Simulation summary

[LDA on r2SCAN+rVV10 geometries] Pca2_1 Hf0.5Zr0.5O2 (001) slab in vacuum (6 cation layers), polar axis c, Hf and Zr in alternate planes, 1×2 cell, with 2 × (OH⁻ added on the positive face and H⁺ added on the negative face), doped with 1 Ce for Hf per 53 Å² cell, dopants in the outermost cation layer at the polarization's positive face (remark: the same calculation in r2SCAN+rVV10 missed its lab check): E_seg of Ce from mid-film, negative = favorable = -0.639 eV per Ce
[r2SCAN+rVV10] Pca2_1 HfO2 (100) slab in vacuum (6 cation layers), c-polar, 1×2, unterminated surfaces, Ce for Hf at 1 per 51 Å² cell, dopants sited in the second cation layer (remark: this method missed its lab check): E_seg of Ce from mid-film, negative = favorable = -0.115 eV per Ce